{"formula": "Ca3Ga2P4", "sg": "C2/c", "case": "Ga on P's site, site 8f at 0.11 0.33 0.48", "xc": "r2SCAN with HSE06 band edges", "emission bandwidth at 300 K for hole capture by a center of charge -2 [eV]": 0.29}
{"formula": "HgMg2Te3", "sg": "Cc", "case": "substitutional Li on the Hg site (LiHg), under the most favorable growth conditions for the defect", "xc": "r2SCAN+rVV10 with HSE06 band edges", "formation energy at the VBM for charge state +1 [eV]": 1.45, "formation energy at the VBM for charge state 0 [eV]": 1.20, "formation energy at the VBM for charge state -1 [eV]": 1.27}
{"formula": "As2SSe2", "sg": "C2/m", "case": "Se-on-As antisite defect (SeAs), most favourable growth environment for this defect, position 4i, (x, y, z) = (0.11, 0, 0.42)", "xc": "r2SCAN+rVV10 with HSE06 band edges", "formation energy with the Fermi level at midgap [eV]": 0.61}
{"formula": "Sr3SiO", "sg": "Pnma", "case": "(010) surface, ending in half a plane of Sr over O and, on the other side, ending in half a plane of Sr over SrSi", "xc": "r2SCAN+rVV10", "surface energy averaged over both terminations [J m⁻²]": 1.04, "mean direction-averaged surface stress (tensile positive) [N/m]": 0.1}
{"formula": "wolframite-type MgMoO4 (001) surface", "case": "O termination above O and MgMo", "xc": "r2SCAN", "surface energy [J m⁻²]": 1.04}
{"formula": "In3Te4", "sg": "R-3m", "case": "dilute Al impurity", "xc": "r2SCAN+rVV10", "remark": "it replaces In", "enthalpy of solution at saturation [eV]": 0.26, "volume change ΔV [Å³ per solute atom]": -8.5}
{"formula": "Cu3Ga3Se2Te4", "sg": "C2", "case": "substitutional Mg on the Cu site (MgCu), 4c site (0.04, 0, 0.29), most favorable growth conditions for this defect", "xc": "r2SCAN+rVV10 with HSE06 band edges", "formation energy at the VBM for charge state +1 [eV]": 0.13, "formation energy at the VBM for charge state 0 [eV]": 1.44, "formation energy at the VBM for charge state -1 [eV]": 2.99}
{"formula": "GaInO4Zn", "sg": "P2/m", "case": "Al–N complex (AlZn–NO), ordered mixed crystal", "xc": "PBE0", "remark": "Al_Zn–N_O(+5) has rearranged away from the named sites; Al_Zn–N_O(+5) may not be converged; the host may rearrange around Al_Zn–N_O(+5); N_O(+4) may not be converged", "pairing energy (Al(Zn)[+] + N(O)[4+] → (Al(Zn)-N(O))[5+], energy released on pairing) [eV]": -1.95}
{"formula": "α-O5V2", "case": "H at an interstitial site (H(i))", "xc": "r2SCAN+rVV10 with HSE06 band edges", "0–0 transition energy for hole capture starting from charge state 0 [eV]": 2.44, "relaxation energy for hole capture in charge state 0 [eV]": 0.30, "average vibrational quantum for hole capture by a center of charge 0 [meV]": 100, "lower-bound estimate of the Huang–Rhys parameter S for hole trapping in charge state 0": 3.0, "ΔEb (classical, nonradiative hole capture, q = 0) [eV]": 3.88, "Eem (radiative h⁺ capture, initial charge 0) [eV]": 2.15}
{"formula": "X2 phase O5SiY2", "case": "substitutional Mg on the Y site (MgY), 8f (0.14, 0.12, 0.84), growth conditions giving the lowest defect formation energy", "xc": "r2SCAN with HSE06 band edges", "remark": "further charges may be stable", "formation energy with the Fermi level at midgap [eV]": 0.11}
{"formula": "Nb2Pd3Se8", "sg": "Pbam", "case": "Ce on Pd's site, site 4g at 0.14 0.28 0, in the growth that favours it most", "xc": "r2SCAN with HSE06 band edges", "remark": "further charges may be stable", "formation energy with the Fermi level at midgap [eV]": 1.73}
{"formula": "1T-HfS2", "case": "vacant S site (VS)", "xc": "r2SCAN+rVV10 with HSE06 band edges", "remark": "further charges may be stable", "(+/2+) charge transition level above the VBM [eV]": 1.76, "(+/2+) charge transition level below the CBM [eV]": 0.09, "(0/+) charge transition level above the VBM [eV]": 1.83, "donor ionization energy (0/+) [eV]": 0.02}
{"formula": "CaF2", "sg": "Fm-3m", "case": "Na–vacancy complex (NaCa–VCa)", "xc": "HSE06", "pairing energy (Na(Ca)[-] + Va(Ca)[-] → (Na(Ca)-Va(Ca))[2-], energy released on pairing) [eV]": -0.12}
{"formula": "Mg2O4Zr (11-1) surface", "sg": "C2/m", "case": "O termination above O and Mg, from the bulk band edges", "xc": "HSE06", "E_vac − E_VBM [eV]": 7.05}
{"formula": "MgxZn1−xSe (x = 0.75)", "sg": "P63mc", "case": "configurationally random alloy", "xc": "r2SCAN+rVV10", "E_f [eV/atom]": -1.29}
{"formula": "As4Ge2Sr3 (100) surface", "sg": "P21/c", "case": "Sr (out of SrGe) termination above a half-occupied layer of As, Ge, 2 Sr, Ge (out of SrGe) and As", "xc": "r2SCAN+rVV10", "bulk CBM minus lowest unoccupied surface-state energy [eV]": 0.93, "tensile surface stress τ averaged over in-plane directions [N/m]": 0.3}